{"formula": "Sn2CoCu4Ag", "sg": "R3m", "xc": "r²SCAN", "DOS within ~0.2 eV of EF [states/eV per atom]": 0.446}